Within HSE06, Ru<sub>3</sub>CoAl<sub>4</sub> (space group I4/mmm, No. 139) is found to have a N(E) within ~0.2 eV of E<sub>F</sub> of 0.380 states/eV per atom.
Within TASK, ZrPtSi<sub>3</sub> (space group P2/m, No. 10) is found to have a N(E) within ~0.2 eV of E<sub>F</sub> of 0.219 states/eV per atom.
IrNi5 (space group P-62m) (at 4 GPa) was studied in r2SCAN, where its N(E) within ~0.2 eV of E<sub>F</sub> equals 1.192 states/eV per atom, its DOS spin polarization near E<sub>F</sub> equals -72.75 % and its maximum local spin moment equals 0.848 Bohr magnetons.
Within TM, MgAu2In (space group Fm-3m) is found to have a N(E) within ~0.2 eV of E<sub>F</sub> of 0.260 states/eV per atom and an average v<sub>F</sub> of 13.58 10⁵ m/s.
Hf6TlGaN (space group F-43m) was studied in MVS, where its N(E) within ~0.2 eV of E<sub>F</sub> equals 0.790 states/eV per atom.
Within rSCAN, YFeIn<sub>5</sub> (space group P4/mmm, No. 123) (remark: not the ground state) is found to have a N(E) within ~0.2 eV of E<sub>F</sub> of 0.528 states/eV per atom, a DOS spin polarization near E<sub>F</sub> of -19.86 % and a maximum local spin moment of 2.356 Bohr magnetons.
Within PBEsol+SOC, CaPdSb (space group P6<sub>3</sub>/mmc, No. 194) is found to have a N(E) within ~0.2 eV of E<sub>F</sub> of 0.867 states/eV per atom.
Within HSE06, CdSn<sub>4</sub>S<sub>2</sub>Te<sub>3</sub> (space group I4/mmm, No. 139) is found to have a N(E) within ~0.2 eV of E<sub>F</sub> of 0.182 states/eV per atom.